First-principles data

## F-43m AlAs containing 3.4×10²⁰ cm⁻³ of C_As defects (1.56% of As sites), neutral dopants in a periodic supercell, undoped r2SCAN lattice parameters, without SOC
r2SCAN results
remark: not checked against measurements
p/N_A: 1

## GaAlAs2 (P-4m2) at a substitutional Zn doping level of 1.4×10²¹/cm³ (12.5% of Al positions), neutral dopants arranged periodically in an ordered alloy, fixed undoped r2SCAN cell, without spin-orbit interaction
LAK on r2SCAN geometries results
remark: not checked against measurements
p/N_A: 1

## BAs (F-43m) with Zn on 1.56% of the B sites (5.7×10²⁰ cm⁻³), periodic array of neutral dopants, at the undoped r2SCAN lattice, no spin-orbit coupling
LAK on r2SCAN geometries results
remark: not checked against measurements
p/N_A: 1

## F-43m GaSb containing 5.5×10²⁰ cm⁻³ of Si_Sb defects (3.12% of Sb sites), ordered neutral dopants, r2SCAN+rVV10 lattice parameters of the pristine host, spin-orbit coupling neglected
TASK on r2SCAN geometries results
remark: not checked against measurements
p/N_A: 1

## F-43m InSb containing 4.5×10²⁰ cm⁻³ of Be_In defects (3.12% of In sites), ordered neutral dopants, r2SCAN+rVV10 lattice parameters of the pristine host, spin-orbit coupling neglected
TASK on r2SCAN geometries results
remark: not checked against measurements
p/N_A: 1

## cubic BN (F-43m) doped with C on 3.12% of the N sites (2.7×10²¹ cm⁻³), ordered neutral dopants, r2SCAN lattice parameters of the pristine host, site symmetry -43m, spin-orbit coupling neglected
HSE06 on r2SCAN geometries results
remark: not checked against measurements; another form is close in energy, and other methods may prefer it
p/N_A: 1

## GaAlAs2 (P-4m2) at a substitutional C doping level of 1.4×10²¹/cm³ (6.25% of As positions), neutral dopants arranged periodically in an ordered alloy, fixed undoped r2SCAN cell, without spin-orbit interaction
LAK on r2SCAN geometries results
remark: not checked against measurements
p/N_A: 1

## Ge (Fd-3m) doped with 1.56 at.% substitutional Mg (6.8×10²⁰ cm⁻³), periodic dopants in charge state q = 0, undoped lattice parameters from r2SCAN, w/o SOC, CB edge taken as E_c(L)
TASK on r2SCAN geometries results
remark: not checked against measurements
p/N_A: 2

## heavily tin-doped GaAs (F-43m, 1.4×10²¹ dopant atoms/cm³ on 6.25% of the arsenic sites), neutral dopants in a periodic supercell, undoped r2SCAN lattice parameters, without SOC
LAK on r2SCAN geometries results
remark: not checked against measurements
p/N_A: 1

## heavily calcium-doped InAs (F-43m, 1.1×10²¹ dopant atoms/cm³ on 6.25% of the indium sites), ordered neutral dopants, r2SCAN+rVV10 lattice parameters of the pristine host, spin-orbit coupling neglected
TASK on r2SCAN geometries results
remark: not checked against measurements
p/N_A: 1

## heavily cadmium-doped AlSb (F-43m, 1.1×10²¹ dopant atoms/cm³ on 6.25% of the aluminum sites), ordered neutral dopants, r2SCAN+rVV10 lattice parameters of the pristine host, spin-orbit coupling neglected
TASK on r2SCAN geometries results
remark: not checked against measurements
p/N_A: 1

## heavily arsenic-doped ZnTe (F-43m, 1.1×10²¹ dopant atoms/cm³ on 6.25% of the tellurium sites), ordered neutral dopants, r2SCAN+rVV10 lattice parameters of the pristine host, spin-orbit coupling neglected
TASK on r2SCAN geometries results
remark: not checked against measurements
p/N_A: 1

## heavily germanium-doped AlSb (F-43m, 1.1×10²¹ dopant atoms/cm³ on 6.25% of the antimony sites), ordered neutral dopants, r2SCAN+rVV10 lattice parameters of the pristine host, spin-orbit coupling neglected
r2SCAN results
remark: not checked against measurements
p/N_A: 1